cubic YScNi2 in Fm-3m
functional: r²SCAN
mean Bader basin volume (Y): 14.8 Å³
mean Bader basin volume (Sc): 11.6 Å³
mean Bader basin volume (Ni): 21.5 Å³

cubic Sc2Ru6BC in Fm-3m
functional: r²SCAN
plasma frequency: 3.85 eV
rms Fermi velocity: 2.86 ×10⁵ m/s
resistivity times mean free path: 11.6 ×10⁻¹⁶ Ω m²

tetragonal CaPt2Si2 in I4/mmm
functional: r²SCAN
colour CIELAB (L*): 80
colour CIELAB (a*): -1
colour CIELAB (b*): 20
colour CIELAB (C*): 20

hexagonal YZn3As3 in P63/mmc
functional: r2SCAN shifted to the HSE06 gap
refractive index at 589 nm (across c): 4.28
refractive index at 589 nm (along c): 4.77

monoclinic NH4H2PO3 in P21/c
functional: r2SCAN+rVV10 shifted to the HSE06 gap
refractive index at 589 nm (along b): 1.55
refractive index at 589 nm (at 58° from a): 1.55
refractive index at 589 nm (at 27° from c): 1.59

monoclinic BaFe(AsO4)2 in C2
functional: r2SCAN+U shifted to the HSE06 gap
refractive index at 589 nm (at 16° from a): 1.92
refractive index at 589 nm (along b): 1.95
refractive index at 589 nm (at 38° from c): 2.77

paramontroseite VO2
functional: r2SCAN+U
wavelength (dip in reflectance): 620 nm
reflectance (dip in reflectance): 9 %

orthorhombic Cu3MgO4 in Pmm2
functional: r2SCAN+U
energy above hull: 39 meV/atom
density: 5.83 g/cm³